Computed values

At the LAK on r²SCAN geometries level, an In atom (bonded to 6 O at 2.07 to 2.33 Å) in amorphous mixed oxide of indium, gallium and zinc in the atomic proportions 10:1:1 (quenched, defect-free, sample ID 1) (remark: such values missed their lab check, which had only other elements; a learned potential made the glass) shows a ¹¹⁵In C_Q of 152 MHz. According to r²SCAN with semicore states, an In atom (bonded to 4 O at 2.05 to 2.12 Å) in amorphous mixed oxide of indium, gallium and zinc in the atomic proportions 5:1:6 (quenched, defect-free, sample ID 4) (remark: such values missed their lab check, which had only other elements; a learned potential made the glass) has a ¹¹⁵In C_Q of 199 MHz. According to r²SCAN with semicore states, an In atom (bonded to 5 O at 2.10 to 2.28 Å) in indium gallium oxide (amorphous, 3 In per 1 Ga) (quenched, defect-free, sample ID 2) (remark: such values missed their lab check, which had only other elements; a learned potential made the glass) has a ¹¹⁵In C_Q of 296 MHz. According to r2SCAN, an In atom (with a share of the trapped electrons; neighbours O at 2.19, 2.20 and 2.22 Å; nearest metal In at 2.98 Å; 2.71 Å from the defect) at interstitial H (charge -1; as a hydroxyl; nearest metals Zn at 2.5 Å, Ga at 2.6 Å, In at 2.7 Å, Zn at 2.8 Å and Ga at 3.0 Å) in low-density a-InGaZnO₄ (ρ = 5.53 g/cm³) (remark: such values missed their lab check, which had only other elements; a learned potential made the glass; the structure isn't a minimum in HSE06; metals trap two of the electrons, and in HSE06 such forms are almost never as stable as charge +1; includes a lasting rearrangement of the glass) has a ¹¹⁵In C_Q of -323 MHz and a quadrupolar asymmetry parameter ηQ of 0.59. At the LAK on r²SCAN geometries level, an In atom (bonded to 6 O at 2.07 to 2.36 Å) in amorphous mixed oxide of indium, gallium and zinc in the atomic proportions 2:1:3 (quenched, defect-free, sample ID 1) (remark: such values missed their lab check, which had only other elements; a learned potential made the glass) shows a ¹¹⁵In C_Q of -220 MHz. According to r2SCAN, an In atom (bonded to 5 O; 3.55 Å from the defect) at interstitial H (charge -1; as H on metal; nearest metals In at 1.7 Å, Ga at 2.9 Å, In at 3.0 Å, In at 3.4 Å and In at 3.4 Å) in amorphous mixed oxide of indium, gallium and zinc in the atomic proportions 3:1:2 (remark: such values missed their lab check, which had only other elements; a learned potential made the glass; usually not the lowest form at this charge) has a ¹¹⁵In C_Q of 128 MHz and a quadrupolar asymmetry parameter ηQ of 0.86. According to LAK on r²SCAN geometries, an In atom (bonded to 6 O; 3.13 Å from the defect) at interstitial H (charge -1; as H on metal; nearest metals Zn at 1.6 Å, Ga at 1.8 Å, In at 3.1 Å, Ga at 3.2 Å and Ga at 3.2 Å) in amorphous mixed oxide of indium, gallium and zinc in the atomic proportions 1:2:1 (remark: such values missed their lab check, which had only other elements; a learned potential made the glass; usually not the lowest form at this charge) has a ¹¹⁵In C_Q of 302 MHz. According to HSE06 on r²SCAN geometries, an In atom (bonded to 5 O; to 6 O without the defect; 2.38 Å from the defect) at an O vacancy (charge +2; the missing O was bonded to 2 In, 1 Ga and 1 Zn; nearest metals Ga at 1.7 Å, Zn at 2.1 Å, In at 2.4 Å, In at 2.5 Å and In at 3.5 Å) in amorphous mixed oxide of indium, gallium and zinc in the atomic proportions 2:3:1 (remark: such values missed their lab check, which had only other elements; a learned potential made the glass; includes a lasting rearrangement of the glass) has a ¹¹⁵In C_Q of -321 MHz. According to r2SCAN, an In atom (bonded to 5 O and 1 H; to 6 O without the defect; 2.29 Å from the defect) at an O vacancy holding two H (charge +2; as one H on metal and a hydroxyl; the missing O was bonded to 2 In, 1 Ga and 1 Zn; nearest metals In at 1.6 Å, Ga at 2.4 Å, In at 2.5 Å, Zn at 2.8 Å and In at 3.7 Å) in amorphous mixed oxide of indium, gallium and zinc in the atomic proportions 4:1:1 (remark: such values missed their lab check, which had only other elements; a learned potential made the glass) has a ¹¹⁵In C_Q of 203 MHz and a quadrupolar asymmetry parameter ηQ of 0.32. At the LAK on r²SCAN geometries level, an In atom (bonded to 5 O at 2.02 to 2.46 Å) in amorphous mixed oxide of indium, gallium and zinc in the atomic proportions 2:2:1 (quenched, defect-free, sample ID 5) (remark: such values missed their lab check, which had only other elements; a learned potential made the glass; the sign means little, as η is near 1) shows a ¹¹⁵In C_Q of -212 MHz. At the HSE06 on r²SCAN geometries level, an In atom (bonded to 5 O; to 6 O without the defect; 2.32 Å from the defect) at an O vacancy holding one H (charge +1; as H on metal; the missing O was bonded to 3 In and 1 Zn; nearest metals Zn at 1.8 Å, In at 2.2 Å, In at 2.3 Å, In at 2.5 Å and In at 3.6 Å) in amorphous mixed oxide of indium, gallium and zinc in the atomic proportions 5:1:3 (remark: such values missed their lab check, which had only other elements; a learned potential made the glass) shows a ¹¹⁵In C_Q of -217 MHz. At the LAK on r²SCAN geometries level, an In atom (bonded to 5 O; 3.10 Å from the defect) at interstitial H (charge +1; as a hydroxyl; nearest metals Ga at 2.5 Å, Ga at 2.6 Å, In at 2.7 Å, In at 2.8 Å and In at 2.9 Å) in amorphous In-Ga oxide (In:Ga = 2:1) (remark: such values missed their lab check, which had only other elements; a learned potential made the glass) shows a ¹¹⁵In C_Q of -292 MHz. At the HSE06 on r²SCAN geometries level, an In atom (bonded to 5 O; 3.94 Å from the defect) at interstitial H (charge -1; as a hydroxyl; nearest metals Zn at 2.4 Å, Ga at 2.9 Å, In at 2.9 Å, In at 2.9 Å and In at 3.0 Å) in amorphous mixed oxide of indium, gallium and zinc in the atomic proportions 2:1:1 (remark: such values missed their lab check, which had only other elements; a learned potential made the glass; it may ionize in a larger cell; metals trap two of the electrons, and in HSE06 such forms are almost never as stable as charge +1) shows a ¹¹⁵In C_Q of -341 MHz. According to HSE06 on r²SCAN geometries, an In atom (bonded to 6 O; 3.16 Å from the defect) at interstitial H (charge -1; as H on metal; nearest metals In at 1.8 Å, In at 2.0 Å, In at 2.8 Å, In at 3.2 Å and In at 3.3 Å) in amorphous In₂O₃ (remark: such values missed their lab check, which had only other elements; a learned potential made the glass; usually not the lowest form at this charge) has a ¹¹⁵In C_Q of -293 MHz. At the r2SCAN level, an In atom (bonded to 5 O at 2.10 to 2.20 Å) in amorphous mixed oxide of indium, gallium and zinc in the atomic proportions 4:2:3 (quenched, defect-free, sample ID 3) (remark: such values missed their lab check, which had only other elements; a learned potential made the glass) shows a ¹¹⁵In C_Q of 191 MHz and a quadrupolar asymmetry parameter ηQ of 0.61. According to r2SCAN, an In atom (bonded to 5 O; 3.45 Å from the defect) at interstitial H (charge -1; as H on metal; nearest metals Zn at 1.6 Å, Zn at 1.8 Å, Zn at 2.3 Å, Zn at 3.1 Å and In at 3.3 Å) in indium zinc oxide (amorphous, 1 In per 2 Zn) (remark: such values missed their lab check, which had only other elements; a learned potential made the glass; usually not the lowest form at this charge; includes a lasting rearrangement of the glass) has a ¹¹⁵In C_Q of 256 MHz and a quadrupolar asymmetry parameter ηQ of 0.36.